In3AlN4 [P3m1, No. 156]
functional: SCAN
computed widest gap near the Fermi level: 0.534 eV
computed gap between filled and empty levels: 0.534 eV

6H-CdI2 [P3m1, No. 156], Se on the I site (site 3 of 6), 16.7% Se doping
functional: vdW-DF-cx
computed widest gap near the Fermi level: 1.468 eV
computed gap between filled and empty levels: 0.000 eV
experimental value: undoped CdI2 (phase not stated): band gap 3.5 eV

Ga6PAs3Sb2 [Pmm2, No. 25], neutral Ga vacancy (site 3 of 6), 24 atoms/cell
functional: PBE+D3
computed widest gap near the Fermi level: 0.201 eV
computed gap between filled and empty levels: 0.000 eV

MgCd2Zn3O6 [Cm], neutral Cd vacancy (site 2 of 2), 36-atom cell
functional: r²SCAN+rVV10
computed widest gap near the Fermi level: 1.073 eV
computed gap between filled and empty levels: 0.000 eV

Mg2Sn3O8 [P63mc, No. 186]
functional: HSE06@PBE
computed widest gap near the Fermi level: 3.931 eV
computed gap between filled and empty levels: 3.931 eV

4H-ZnS [P63mc]
functional: PBE+D4
computed widest gap near the Fermi level: 2.222 eV
computed gap between filled and empty levels: 2.222 eV
experimental value: band gap 3.85 eV (4H)

In2GaP3 [P3m1], neutral Ga vacancy, 24-atom cell
functional: PBEsol
computed widest gap near the Fermi level: 0.673 eV
computed gap between filled and empty levels: 0.000 eV

GaBP2 [R3m, No. 160], +1.6% biaxial strain in the (0001) plane ({111} of the parent cubic lattice)
functional: r2SCAN
remark: doubtful: the k-points may have missed a band edge, or a crossing of bands
computed widest gap near the Fermi level: 1.023 eV
computed gap between filled and empty levels: 1.023 eV

Ge3Si3N8 [Pm, No. 6], neutral N vacancy (site 5 of 8), 28 atoms/cell
functional: PBE
computed widest gap near the Fermi level: 1.185 eV
computed gap between filled and empty levels: 0.000 eV

HfSn3O8 [Pmmm, No. 47]
functional: PBE
computed widest gap near the Fermi level: 1.448 eV
computed gap between filled and empty levels: 1.448 eV

Ba3NiTa2O9 [P-3m1, No. 164], neutral Ta self-interstitial, 30 atoms/cell
functional: WC
remark: doubtful: the moment doesn't fit the electron count, so bands are partly filled on this k-mesh
computed widest gap near the Fermi level: 0.611 eV
computed gap between filled and empty levels: 0.000 eV

Ba3SrTa2O9 [P-3m1, No. 164], neutral O vacancy (6-fold site), 30 atoms/cell
functional: vdW-DF-cx
computed widest gap near the Fermi level: 2.453 eV
computed gap between filled and empty levels: 0.229 eV

Cd2GeSiO6 [R3], Ga substituting for Si, 1 in 4
functional: PBEsol
computed widest gap near the Fermi level: 1.892 eV
computed gap between filled and empty levels: 0.000 eV

SnSi3C4 [P3m1, No. 156], N on the C site (site 3 of 4), 6.25% N doping
functional: HSE06
computed widest gap near the Fermi level: 0.844 eV
computed gap between filled and empty levels: 0.000 eV

Ga2SeS [P3m1, No. 156], Te on the S site (site 1 of 2), on 1 of 8 sublattice sites
functional: HSE06
computed widest gap near the Fermi level: 1.890 eV
computed gap between filled and empty levels: 1.890 eV

2H-MoTe2 [P63/mmc]
functional: PBE0
computed widest gap near the Fermi level: 1.915 eV
computed gap between filled and empty levels: 1.915 eV
experimental value: band gap 1.0 eV (single crystal, resistivity versus temperature)

HfSnS4 [P3m1, No. 156], P on the S site (site 3 of 4), on 1 of 16 sublattice sites
functional: r²SCAN+D3(BJ)
computed widest gap near the Fermi level: 0.723 eV
computed gap between filled and empty levels: 0.000 eV

Cd2ZrO4 [I41/amd, No. 141], N on the O site, on 1 of 16 sublattice sites
functional: PBE
computed widest gap near the Fermi level: 1.398 eV
computed gap between filled and empty levels: 0.000 eV

SiP, Se substituting for P (site 3 of 3) in a sheet, 1 in 18
functional: LDA
computed widest gap near the Fermi level: 1.505 eV
computed gap between filled and empty levels: 0.000 eV

LuBi2O4Cl [P4/mmm, No. 123], neutral Bi self-interstitial, 32 atoms/cell
functional: HSE06
computed widest gap near the Fermi level: 0.373 eV
computed gap between filled and empty levels: 0.267 eV
net spin moment of the cell: 1 μB
largest spin moment on one atom: 0.489 μB

GaAlN2 [P3m1]
functional: HSE06@PBE
computed widest gap near the Fermi level: 4.224 eV
computed gap between filled and empty levels: 4.224 eV

Mg3B2O6 [Pnnm]
functional: PBE0@PBE
computed widest gap near the Fermi level: 8.040 eV
computed gap between filled and empty levels: 8.040 eV

Al3B2P2As3 [R3m], Si substituting for P (next to 1 B), 1 in 6
functional: PBE
computed widest gap near the Fermi level: 0.423 eV
computed gap between filled and empty levels: 0.000 eV

Cd6TeS3Se2 [Cm], neutral Se vacancy (site 1 of 2), 36-atom cell
functional: HSE03
computed widest gap near the Fermi level: 1.668 eV
computed gap between filled and empty levels: 1.668 eV